{"formula": "wurtzite AlN with Ca on 8.33% of the cation sites and Hf on 8.33% of the cation sites", "case": "(0001) film at -3% biaxial strain, one quasi-random Al40Ca4Hf4N48 cell, single domain", "xc": "r2SCAN+rVV10", "frozen-ion piezoelectric constant e33 [C/m2]": -0.62, "relaxed-ion minus clamped-ion piezoelectric constant e33 [C/m2]": 1.67, "clamped-ion elastic modulus C33 [GPa]": 472}
{"formula": "ZrO2 (polar orthorhombic Pca2₁) doped with Ga on 6.25% of the cation sublattice and charge-balanced by vacancies on 1.56% of O sites", "case": "σ = 0, Zr30Ga2O63 SQS (one configuration), monodomain, direction 1 = longest axis, direction 3 = +P defined from the fluorite structure", "xc": "r2SCAN+rVV10", "frozen-ion piezoelectric constant e33 [C/m2]": 0.58, "relaxed-ion minus clamped-ion piezoelectric constant e33 [C/m2]": -1.91, "clamped-ion elastic modulus C33 [GPa]": 431}
{"formula": "wurtzite AlN with 16.7% Ca and 16.7% Si on the cation sublattice", "case": "(0001) film, -2% biaxial strain, one Al32Ca8Si8N48 SQS, single-domain", "xc": "r2SCAN+rVV10", "remark": "functionals disagree widely", "frozen-ion piezoelectric constant e33 [C/m2]": -0.54, "relaxed-ion minus clamped-ion piezoelectric constant e33 [C/m2]": 1.18}
{"formula": "Mg-substituted wurtzite ZnO (66.7% cation-site substitution)", "case": "(0001) film, -3% biaxial strain, one Mg32Zn16O48 SQS, single-domain", "xc": "r2SCAN+rVV10", "frozen-ion piezoelectric constant e33 [C/m2]": -0.38, "relaxed-ion minus clamped-ion piezoelectric constant e33 [C/m2]": 1.53, "clamped-ion elastic modulus C33 [GPa]": 321}
{"formula": "Si-substituted wurtzite AlN (cation-site fraction 6.25%) with compensating cation vacancies (cation-site fraction 2.08%)", "case": "(0001) film, -3% biaxial strain, one Al44Si3N48 SQS, single-domain", "xc": "r2SCAN+rVV10", "frozen-ion piezoelectric constant e33 [C/m2]": -0.57, "relaxed-ion minus clamped-ion piezoelectric constant e33 [C/m2]": 1.60, "clamped-ion elastic modulus C33 [GPa]": 549}
{"formula": "ZrO2 (polar orthorhombic Pca2₁) doped with Sc on 6.25% of the cation sublattice and charge-balanced by vacancies on 1.56% of O sites", "case": "coherently strained (111) film, -3% biaxial, disorder represented by one Zr30Sc2O63 quasirandom cell, single ferroelectric domain, 1-axis long, 3-axis parallel to the fluorite-referenced polarization", "xc": "r2SCAN+rVV10", "frozen-ion piezoelectric constant e33 [C/m2]": 0.63, "relaxed-ion minus clamped-ion piezoelectric constant e33 [C/m2]": -3.10, "clamped-ion elastic modulus C33 [GPa]": 453}
{"formula": "Er-substituted wurtzite GaN (25% cation-site substitution)", "case": "fully relaxed, single Ga36Er12N48 SQS, single domain", "xc": "r2SCAN+rVV10", "frozen-ion piezoelectric constant e33 [C/m2]": -0.82, "relaxed-ion minus clamped-ion piezoelectric constant e33 [C/m2]": 2.40, "clamped-ion elastic modulus C33 [GPa]": 370}
{"formula": "Pca21-phase ZrO2 doped with 12.5% Y and 6.25% Ge (cation-site basis) and containing 3.12% compensating O vacancies (O-site basis)", "case": "σ = 0, Zr26Y4Ge2O62 SQS (one configuration), monodomain, direction 1 = longest axis, direction 3 = +P defined from the fluorite structure", "xc": "r2SCAN+rVV10", "remark": "the polar phase is strongly distorted; functionals disagree widely", "frozen-ion piezoelectric constant e33 [C/m2]": 0.49, "relaxed-ion minus clamped-ion piezoelectric constant e33 [C/m2]": -1.14}